GaAl3N4 (space group P1), Cm ordering, 42% unlike pairs / r²SCAN / energy relative to the Pm order: 0.670 meV/atom
HfTi3Si4 (space group P21/m), P21/m ordering, 40% unlike pairs / PET-MAD-S 1.6 (machine-learned potential) / energy relative to the Pm order: 3.352 meV/atom
TaSbO5 (space group P1), P1 order with 33% unlike pairs / MACE-MPA-0 (machine-learned potential) (remark: doubtful) / energy relative to the Pm order: -20.50 meV/atom
Sn4SSe3 (space group P-1) / r²SCAN+rVV10 (remark: doubtful: the k-mesh, or the interpolation on it, may be too coarse) / energy relative to the Pm order: -0.741 meV/atom
Ge4SSe3 (space group Cc) / GGA-PBE (remark: doubtful: it includes the strain energy of another functional's geometry) / energy relative to the Pm order: -0.651 meV/atom
W3Mo5N8 (space group Pmm2), Pmm2 ordering, 44% unlike pairs / AM05 (remark: doubtful: it includes the strain energy of another functional's geometry) / energy relative to the Pm order: 0.254 meV/atom
InAlAsSb (space group Pmm2) / PET-OMAD-S+D3(BJ) (machine-learned potential) / energy relative to the Pm order: -7.763 meV/atom
AlGaAs2 (space group Cm) / HSE (remark: doubtful: it includes the strain energy of another functional's geometry) / energy relative to the Pm order: 0.103 meV/atom
In3GaP3As (space group Imm2), Imm2 ordering, 50% unlike pairs / GGA-PBE / energy relative to the Pm order: -6.164 meV/atom
BiSb3Te6 (space group R-3m) / HSE (remark: doubtful: it includes the strain energy of another functional's geometry) / energy relative to the Pm order: 0.694 meV/atom
MoSeTe (space group C2/m) / r²SCAN (remark: doubtful: it includes the strain energy of another functional's geometry) / energy relative to the Pm order: 8.453 meV/atom
Bi2Sb2Se3STe2 (space group R3m) / PBEsol+D3(BJ) (remark: doubtful: it includes the strain energy of another functional's geometry) / energy relative to the Pm order: -0.683 meV/atom
SnGe3Se4 (space group P-1) / PET-OMat-S (machine-learned potential) (remark: doubtful: it includes the strain energy of another functional's geometry) / energy relative to the Pm order: -1.506 meV/atom
Pb2SeTe (space group P2/m), P2/m ordered phase / GGA-PBEsol (remark: doubtful: it includes the strain energy of another functional's geometry) / energy relative to the Pm order: 0.123 meV/atom
Ga4Sb3Bi (space group Cm), Cm order with 46% unlike pairs / GGA-PBEsol / energy relative to the Pm order: 0.023 meV/atom